orthorhombic Sr$_{2}$Sb$_{2}$O$_{7}$ (strontium pyroantimonate) in Imma, no. 74
functional: r2SCAN
elastic constant C$_{44}$: 95.7 GPa
elastic constant C$_{55}$: 73.3 GPa
elastic constant C$_{66}$: 108 GPa

tetragonal Zr$_{4}$CuAu in P4/mmm, no. 123
functional: r2SCAN
elastic constant C$_{11}$: 187 GPa
elastic constant C$_{12}$: 69.3 GPa
elastic constant C$_{13}$: 103 GPa
elastic constant C$_{33}$: 157 GPa
elastic constant C$_{44}$: 67.2 GPa
elastic constant C$_{66}$: 32.6 GPa